{"compound": "aqueous conversion of [La(HO2)(OH)(H2O)6]⁺ (distorted capped square antiprismatic, singlet, ligand bound by 1 O and 1 OH, protonated at coordinated O) to [La(HO2)(OH)(H2O)3]⁺ (trigonal prismatic, singlet, ligand bound by 1 O and 1 OH, protonated at coordinated O)", "system": "balanced by liquid water; ligand, in any protonation state: peroxide", "method": "ωB97M-V/SMD//B3LYP-D4 with no outer waters", "remark": "not checked against measurements", "ΔG°(25 °C) [kJ/mol]": -6.0}
{"compound": "β-Si3N4(0001) with 6.0 NH2 and 6.0 NH per nm²", "system": "surface N atom (bonded to H and Si, and to Ta of the adsorbate; donating an H bond to N; 0.1 Å above the adsorbate-free surface's top heavy atom) beside the adsorbed product of the step N-H* + Ta(NMe2)5 → N-Ta(NMe2)4* + HNMe2, coverage 0.67 per nm²", "method": "r2SCAN ΔSCF on r2SCAN+rVV10 geometries", "remark": "its lab check passed, but had no case like this; the product may have lower forms", "N 1s BE (vs. E_vac of the adsorbate-free surface, one-point calibration to experiment) [eV]": 401.06, "ΔEB(N 1s) relative to the substrate line [eV]": 0.64, "N 1s core-level shift excluding final-state screening, relative to the same line of the substrate [eV]": 0.79, "final-state contribution to the N 1s core-level shift relative to the substrate peak [eV]": -0.15}
{"compound": "wurtzite Al0.75Sc0.25N containing 16.7 at.% lanthanum relative to total cations", "system": "zero stress, one Al28Sc12La8N48 special quasirandom structure (SQS), single-domain", "method": "DFT-r2SCAN", "remark": "not checked against measurements", "stiffness tensor element c11 [GPa]": 220, "stiffness tensor element c12 [GPa]": 126, "stiffness tensor element c13 [GPa]": 112, "stiffness tensor element c33 [GPa]": 215, "stiffness tensor element c44 [GPa]": 66}
{"compound": "glassy Ta50N32O18", "system": "without spin polarization", "method": "RPBE on rescaled r2SCAN cells", "remark": "not checked against measurements; a learned potential made the glass", "ρm [g/cm3]": 12.74}
{"compound": "amorphous In-Zn mixed oxide with a molar In-to-Zn ratio of 1:1", "system": "In atom (bonded to 5 O; 2.51 Å from the defect) at interstitial H (charge -1; as H on metal; nearest metals In at 1.8 Å, Zn at 1.9 Å, In at 2.5 Å, In at 2.8 Å and Zn at 2.8 Å)", "method": "HSE06 on r2SCAN geometries", "remark": "such values missed their lab check, which had only other elements; a learned potential made the glass; usually not the lowest form at this charge", "C_Q (e²qQ/h) of ¹¹⁵In [MHz]": 123}
{"compound": "amorphous In-Ga-Zn oxide (In:Ga:Zn = 2:1:2)", "system": "O atom (bonded to 2 In and 1 Ga; to 2 In, 1 Ga and 1 Zn without the defect; 1.70 Å from the defect) at interstitial H (charge +1; as a hydroxyl; nearest metals Ga at 2.3 Å, Ga at 2.5 Å, Zn at 2.7 Å, Ga at 3.3 Å and In at 3.3 Å)", "method": "HSE06 on r2SCAN geometries", "remark": "such values missed their lab check; a learned potential made the glass; includes a lasting rearrangement of the glass", "¹⁷O quadrupolar coupling constant C_Q [MHz]": -2.76}
{"compound": "gas-phase reaction Bi(vinyl)Cl2 → BiCl2 + vinyl", "method": "a collision-limit estimate on PBE0-D3(BJ)", "remark": "not checked against measurements", "log10 of the upper limit to the high-pressure-limit rate constant (s⁻¹) at 200 °C": -6.7, "log10 of the upper limit to the high-pressure-limit rate constant (s⁻¹) at 300 °C": -2.3, "log10 of the upper limit to the high-pressure-limit rate constant (s⁻¹) at 400 °C": 0.8}
{"compound": "loss of one I atom from adsorbed Al(CH2CHCH2)I to the Al/Rh-terminated RhAl(110) surface, leaving Al(CH2CHCH2)* and I*", "method": "harmonic transition-state theory on RPBE//rev-vdW-DF2", "remark": "DFT didn't follow the whole path", "log10 of the forward rate constant in s⁻¹ at 200 °C": 12.5, "log10 of the forward rate constant in s⁻¹ at 300 °C": 12.6, "log10 of the forward rate constant in s⁻¹ at 400 °C": 12.6, "log10 of the reverse reaction rate per site in s⁻¹ at unit coverages and 300 °C": 6.6}
{"compound": "Zr(Hf) substitutional point defect at the 180° domain wall with (010) wall plane in FE orthorhombic Pca2_1 Hf0.5Zr0.5O2", "system": "with the tetragonal pattern reversed and the polar layers in register, which is locally Pbca, cations ordered in planes that alternate along c, at +1% biaxial strain across the polar axis, charge 0, defect at (0, 0, 0) of the non-polar parent's cell, one defect per 53 Å² of wall", "method": "LDA on r2SCAN+rVV10 geometries", "remark": "not checked against measurements", "binding energy of the defect to the domain wall, positive for attraction [eV]": 0.001, "absolute value of the defect energy difference between the two domains [eV]": 0.001}
{"compound": "reaction CH2C(O)CHNCH* + O* → CH2C(O)CHNC* + OH* on the Cu(111) surface", "method": "harmonic transition-state theory on optB88-vdW//rev-vdW-DF2", "remark": "the same calculation in rev-vdW-DF2 missed its lab check on barriers", "log10 of the forward rate constant in s⁻¹ at 200 °C, per site at unit coverages": 10.6, "log10 of the forward rate constant in s⁻¹ at 300 °C, per site at unit coverages": 11.0, "log10 of the forward rate constant in s⁻¹ at 400 °C, per site at unit coverages": 11.3, "log10 of the reverse reaction rate per site in s⁻¹ at unit coverages and 300 °C": 7.0}
{"compound": "an O vacancy near the interface of nitrided SiO2 on the polar faces of 4H-SiC", "system": "5.5 Å into the amorphous SiO2 from interface 1, the Si face, (0001), of 4H-SiC against nitrided SiO2, at a site bonded to 2 Si", "method": "DFT-r2SCAN", "remark": "one site in one model; not converged with the cell's size; the same calculation in HSE06 missed its lab check", "effective electron correlation energy, U_eff, of the defect in charge state +1 [eV]": -1.45}
{"compound": "amorphous HfO2 with 6.7 OH per nm²", "system": "bis(ethylcyclopentadienyl)ruthenium adsorbed, 1.19 nm² cell", "method": "transition-state theory on HSE06-D3(BJ)//r2SCAN+rVV10", "remark": "not checked against measurements; crowded by its periodic images; one patch of a glass that a learned potential made", "Arrhenius Ea for molecular desorption at 250 °C [eV]": 1.54, "common logarithm of k_des in s⁻¹ for the molecularly adsorbed species leaving intact at 150 °C": -0.7, "common logarithm of k_des in s⁻¹ for the molecularly adsorbed species leaving intact at 250 °C": 2.8, "common logarithm of k_des in s⁻¹ for the molecularly adsorbed species leaving intact at 350 °C": 5.2, "common logarithm of k_des in s⁻¹ for the molecularly adsorbed species leaving intact at 450 °C": 6.8}
{"compound": "clean Si0.5Ge0.5(001)-2×1, strained to the lattice of Si (−2.0%)", "system": "reaction SiH2Cl2(g) → SiHCl2* + H* (dissociative adsorption; SiHCl2 goes to the Si atom and H to the Ge atom) at the two atoms of one dimer (bare Si and bare Ge), 2.36 nm² cell", "method": "r2SCAN+rVV10", "remark": "one random arrangement of the alloy", "d(Si-Si) of the new bond, product [Å]": 2.32, "d_H-Ge (new bond, final state) [Å]": 1.54}
{"compound": "clean W(110)", "system": "surface W atom (bonded to 10 W, and to N of the adsorbate; 0.1 Å above the adsorbate-free surface's top heavy atom; one of 2 alike) beside intact adsorbed imidazole, 0.88 nm⁻² coverage", "method": "RPBE ΔSCF on r2SCAN+rVV10 geometries", "remark": "its lab check passed, but had no case like this", "W 4f7/2 core-level binding energy relative to EF (calibrated against one experimental peak) [eV]": 31.31, "ΔEB(W 4f7/2) relative to the substrate line [eV]": -0.08}
{"compound": "free-standing ZrO2 slab (parent phase: monoclinic P21/c, orientation: (010), cation layers: 6)", "system": "double-sided HF adsorption, 2 per side per 27 Å² cell", "method": "PBEsol on r2SCAN+rVV10 geometries", "remark": "not checked against measurements", "specific surface energy (mean of both faces, relative to the crystal and free HF at 0 K) [J/m²]": -0.8, "energy above the monoclinic bulk (space group P21/c), with HF referenced to the free molecule at 0 K [meV per cation]": -235.2, "binding energy per adsorbed HF relative to the pristine film (negative for favorable binding) [eV]": -1.819}
{"compound": "CHOH on the (10-11) surface of ruthenium", "method": "rev-vdW-DF2", "remark": "this method missed its lab check; some starts fell apart, so it may be short-lived", "E_form (ref. CH4(g), H2O(g), H2(g)) [eV]": 0.90}